| compound | case | method | remark | partial charge (Bader) on the reacting arsenic at the transition state [e] | partial charge (Bader) on the reacting indium at the transition state [e] | partial charge (Bader) on the reacting bromine at the transition state [e] | partial charge (Bader) on the reacting hydrogen at the transition state [e] |
|---|---|---|---|---|---|---|---|
| bare In0.5Ga0.5As(110) | etch step *Ga + *AsH2 + HBr(g) → *Ga-Br + AsH3(g) (HBr turning AsH2 into AsH3, with its Br going to Ga; once the site has reacted with 2 HBr), 1.46 nm² cell | r2SCAN+rVV10 | the alloy is an ordered stand-in; charges from the smooth valence density | 0.30 | 0.73 | -0.37 | 0.15 |